r²SCAN+rVV10 run on low-cristobalite SiO₂(101) carrying 4.9 single silanol (≡Si–OH) sites per nm², etch step (*NH)Si(CH3)3 + HCl(g) → *NH2 + SiCl(CH3)3(g) (HCl breaking the last Si-N back bond), in-plane cell area of 1.63 nm² finished: Δμ per cell along the outward normal (final minus initial surface, any gaseous product removed) = -0.05 e Å
r²SCAN+rVV10 run on Ge(110) surface with each topmost Ge atom bonded to one H atom, etch step (*Ge)GeF3 → *GeF + GeF2(g) (GeF2 leaving; once the site has reacted with 2 HF), in-plane cell area of 1.36 nm² (remark: may include the relief of strain in an etched pit) finished: Δμ per cell along the outward normal (final minus initial surface, any gaseous product removed) = 0.32 e Å